Computed values

| Formula | Space group | Functional | Result |
|---|---|---|---|
| HgSc2HfS6 (mercury scandium hafnium sulfide) | C2/m, monoclinic | HSE06 hybrid DFT | calculated Eg^dir 2.35 eV; bandgap calculated with spin–orbit coupling (SOC) 2.33 eV |
| NaHf2N3 (sodium hafnium nitride) | P-3m1, trigonal | HSE06 hybrid DFT | calculated Eg^dir 3.72 eV; bandgap calculated with spin–orbit coupling (SOC) 2.89 eV |
| Li2AgGaSiS5 | P21 | HSE06 hybrid DFT | calculated Eg^dir 3.69 eV; crystal density 3.09 g/cm^3; energy above the lowest-energy combination of other phases -2 meV/atom |
| TiSi2O6 | Ibam, orthorhombic | HSE06 hybrid DFT | calculated Eg^dir 5.98 eV; crystal density 2.51 g/cm^3; energy above the lowest-energy combination of other phases 35 meV/atom |
| NaCa2LaFe2O6(TeO3) | P21 | r2SCAN meta-GGA | calculated Eg^dir 1.47 eV |
| GeSi2N4 | R-3 | HSE06 hybrid DFT | calculated Eg^dir 5.46 eV |
| Li8Te2SeS | I4/mmm, tetragonal | HSE06 hybrid DFT | calculated Eg^dir 3.10 eV |
| Cs2Cu2ThS4 (cesium copper thorium sulfide) | Pbam, orthorhombic | HSE06 hybrid DFT | calculated Eg^dir 2.61 eV; bandgap calculated with spin–orbit coupling (SOC) 2.58 eV; crystal density 4.55 g/cm^3; energy above the lowest-energy combination of other phases 71 meV/atom |
| Mg4(CN2)N2 | P212121, orthorhombic | HSE06 hybrid DFT | calculated Eg^dir 3.53 eV; crystal density 2.63 g/cm^3; energy above the lowest-energy combination of other phases 54 meV/atom |
| BaTi6O13 (barium titanium oxide) | P-1, triclinic | HSE06 hybrid DFT | calculated Eg^dir 4.34 eV; bandgap calculated with spin–orbit coupling (SOC) 4.31 eV |
| V2W2O11 (vanadium tungsten oxide) | C2/m, monoclinic | r2SCAN meta-GGA | calculated Eg^dir 1.68 eV |
| LiSr2TcO6 (lithium strontium technetium oxide) | I4/m, tetragonal | HSE06 hybrid DFT | calculated Eg^dir 2.29 eV; bandgap calculated with spin–orbit coupling (SOC) 2.26 eV |
| CaLaAlSiN4 | P21, monoclinic | HSE06 hybrid DFT | calculated Eg^dir 4.10 eV; bandgap calculated with spin–orbit coupling (SOC) 4.02 eV; crystal density 4.65 g/cm^3; energy above the lowest-energy combination of other phases 94 meV/atom |
| Na2TlPt3Ir3B7N7Te12 | P3 | HSE06 hybrid DFT | calculated Eg^dir 0.55 eV |
| Rb2SnO2 (rubidium tin oxide) | P212121, orthorhombic | HSE06 hybrid DFT | calculated Eg^dir 3.03 eV; bandgap calculated with spin–orbit coupling (SOC) 3.02 eV |
| K2CuZnAlTe4 | I222, orthorhombic | HSE06 hybrid DFT | calculated Eg^dir 2.58 eV |